Task: estimate the r2SCAN+rVV10 result for CoGeNS2 (Pc) (remark: the magnetic order is undecided).
Answer: site magnetic moment (max.) 0.15 μ_B, net magnetization 0.00 T, absolute value of the spin polarization at EF 23 % and energy advantage of parallel spin alignment over the best alternative arrangement 0.0 meV per magnetic atom

Task: estimate the r2SCAN result for ScNb3Mn4Be4 (Pmm2).
Answer: mean atomic volume 13.3 Å³ per atom

Task: estimate the r2SCAN result for a (010)-oriented surface of Lu2Ta3ReRu8OsSn5 (P1).
Answer: surface energy σ 2.16 J m⁻²

Task: estimate the r2SCAN+U+rVV10 result for MoBr2F (C2/c) (remark: not an altermagnet).
Answer: current spin polarization along the optimal direction 0.00 %, maximum altermagnetic splitting ΔE_max 0.00 eV and average altermagnetic spin splitting 0.000 eV